DFT-r2SCAN run on rhombohedral Eu2PI (R-3m, #166) finished: magnetic moment = 3.50 μB/atom